DFT results

Q: What does GGA-PBEsol give for orthorhombic TiReTc in Cmcm (wavelength: 633, thickness: 10)?
A: The b* (yellowness/blueness) is -1, the C* is 2, the solar absorption efficiency of a flat surface is 38 %, the visible light transmission (VLT) at 10 nm film thickness is 11 %, the photon-energy span of the hyperbolic band is 0.00 eV and the reflectivity difference ΔR between polarisations at λ = 633 nm is 1 points.

Task: estimate the GGA-PBEsol result for orthorhombic Ni2SiP in Pmn2_1 (wavelength: 633, thickness: 10).
Answer: b* (yellowness/blueness) 4, C* 5, solar absorption efficiency of a flat surface 44 %, visible light transmission (VLT) at 10 nm film thickness 26 %, photon-energy span of the hyperbolic band 0.00 eV and reflectivity difference ΔR between polarisations at λ = 633 nm 4 points